With DFT-r2SCAN, we obtain for MgCu2Ge [Cmcm] an interband part of Im ε(ω) at a photon energy of 3 eV of 11 and an interband part of Im ε(ω) at a photon energy of 5 eV of 6.2. With DFT-r2SCAN, we obtain for Y2Mg3Rh2 [C2/m] an interband part of Im ε(ω) at a photon energy of 0.5 eV of 82, an interband part of Im ε(ω) at a photon energy of 0.75 eV of 51, an interband part of Im ε(ω) at a photon energy of 1 eV of 29, an interband part of Im ε(ω) at a photon energy of 1.25 eV of 22, an interband part of Im ε(ω) at a photon energy of 1.5 eV of 19 and an interband part of Im ε(ω) at a photon energy of 2 eV of 15. Calculations on LaAgAs [P6₃/mmc] with DFT-r2SCAN yield an interband part of Im ε(ω) at a photon energy of 3 eV of 12 and an interband part of Im ε(ω) at a photon energy of 5 eV of 9.6. Calculations on HfPd₂Au₄ [C2/m] with DFT-r2SCAN yield an interband part of Im ε(ω) at a photon energy of 3 eV of 17 and an interband part of Im ε(ω) at a photon energy of 5 eV of 6.3. With DFT-r2SCAN, we obtain for Mg₆NiPt₅ [Cmmm] an interband part of Im ε(ω) at a photon energy of 3 eV of 9.4 and an interband part of Im ε(ω) at a photon energy of 5 eV of 4.9. Calculations on Ba₄Ag₂Au₅ [P2/m] with DFT-r2SCAN yield an interband part of Im ε(ω) at a photon energy of 0.5 eV of 54, an interband part of Im ε(ω) at a photon energy of 0.75 eV of 28, an interband part of Im ε(ω) at a photon energy of 1 eV of 19, an interband part of Im ε(ω) at a photon energy of 1.25 eV of 17, an interband part of Im ε(ω) at a photon energy of 1.5 eV of 15 and an interband part of Im ε(ω) at a photon energy of 2 eV of 12. With DFT-r2SCAN, we obtain for MoGaB [Cmcm] an interband part of Im ε(ω) at a photon energy of 0.5 eV of 21, an interband part of Im ε(ω) at a photon energy of 0.75 eV of 25, an interband part of Im ε(ω) at a photon energy of 1 eV of 22, an interband part of Im ε(ω) at a photon energy of 1.25 eV of 17, an interband part of Im ε(ω) at a photon energy of 1.5 eV of 13 and an interband part of Im ε(ω) at a photon energy of 2 eV of 13. With DFT-r2SCAN, we obtain for FeRh₂ [P3̄m1] an interband part of Im ε(ω) at a photon energy of 0.5 eV of 143, an interband part of Im ε(ω) at a photon energy of 0.75 eV of 98, an interband part of Im ε(ω) at a photon energy of 1 eV of 58, an interband part of Im ε(ω) at a photon energy of 1.25 eV of 50, an interband part of Im ε(ω) at a photon energy of 1.5 eV of 45 and an interband part of Im ε(ω) at a photon energy of 2 eV of 30. Calculations on TiNbPd₂ [P4/mmm] with DFT-r2SCAN yield an interband part of Im ε(ω) at a photon energy of 0.5 eV of 88, an interband part of Im ε(ω) at a photon energy of 0.75 eV of 56, an interband part of Im ε(ω) at a photon energy of 1 eV of 40, an interband part of Im ε(ω) at a photon energy of 1.25 eV of 35, an interband part of Im ε(ω) at a photon energy of 1.5 eV of 30 and an interband part of Im ε(ω) at a photon energy of 2 eV of 16. Calculations on Sc₂Mg₃Hf₂ [Cmmm] with DFT-r2SCAN yield an interband part of Im ε(ω) at a photon energy of 0.5 eV of 44, an interband part of Im ε(ω) at a photon energy of 0.75 eV of 45, an interband part of Im ε(ω) at a photon energy of 1 eV of 49, an interband part of Im ε(ω) at a photon energy of 1.25 eV of 49, an interband part of Im ε(ω) at a photon energy of 1.5 eV of 44 and an interband part of Im ε(ω) at a photon energy of 2 eV of 21. With DFT-r2SCAN, we obtain for RhCuGa4 [I41/amd] an interband part of Im ε(ω) at a photon energy of 3 eV of 13 and an interband part of Im ε(ω) at a photon energy of 5 eV of 4.7. With DFT-r2SCAN, we obtain for La₂Ag₅Al₃ [P4̄m2] an interband part of Im ε(ω) at a photon energy of 3 eV of 8.8 and an interband part of Im ε(ω) at a photon energy of 5 eV of 6.4.